Simulation summary

Q: What does MACE-MPA-0 (machine-learned potential) give for the orthorhombic N5Sc3Y2(010) surface (Immm, orthorhombic) (4.7 Å thick layer)?
A: The surface energy is 0.9 J/m².

Q: What does DFT (LDA) give for a (101)-oriented surface of tetragonal dihafnium silicide (Hf2Si) (I4/mcm, tetragonal) (8.0 Å thick layer)?
A: The surface energy is 2.5 J/m².

Task: estimate the PET-OMAD-S (machine-learned potential) result for the (001) surface of Ru2GeSi (P21) (4.8 Å film).
Answer: surface energy 2.3 J/m²

Q: What does SevenNet-0 (machine-learned potential) give for the monoclinic GeNi2Si(001) surface (P2_1/m, monoclinic) (17.0 Å thick layer)?
A: The surface energy is 1.0 J/m².

Task: estimate the DFT (LDA) result for the (010) surface of HfTiN2 (C2/m) (4.6 Å film).
Answer: surface energy 3.4 J/m²

Q: What does PBE+D3(BJ) give for the (010) surface of InGa3P4 (Cm) (5.9 Å film) (remark: doubtful: it includes the strain energy of another functional's geometry)?
A: The surface energy is 1.0 J/m².

Q: What does MACE-MPA-0 (machine-learned potential) give for the hexagonal Al3Rh(11-20) surface (P-6m2, hexagonal) (4.4 Å thick layer)?
A: The surface energy is 1.4 J/m².

Q: What does PBE+rVV10L give for a (010)-oriented surface of orthorhombic tantalum(V) oxide (Ta2O5) (Cmmm, orthorhombic) (13.1 Å thick layer) (remark: doubtful: it includes the strain energy of another functional's geometry)?
A: The surface energy is 0.8 J/m².